| Crystal | Space group | Case | Method | Remark | Effective phonon energy (charge 0, along the 0/-1 configuration coordinate) [meV] | Relaxation energy (charge -1, from the geometry of charge 0) [eV] | Huang Rhys factor (charge -1, from the geometry of charge 0) | Effective phonon energy (charge -1, along the 0/-1 configuration coordinate) [meV] |
|---|---|---|---|---|---|---|---|---|
| monoclinic hafnium(IV) oxide | P2_1/c | Mg–Ti defect pair (Mg_{Hf}–Ti_{Hf}), μ_tot(q = 0) = 0 μB, μ_tot(q = -1) = 1 μB, q = 0 in a metastable atomic configuration | DD-r2SCAN | may be a broken-symmetry spin state; one charge is never the lowest (negative U); such values missed their lab check | 25 | 1.23 | 38 | 27 |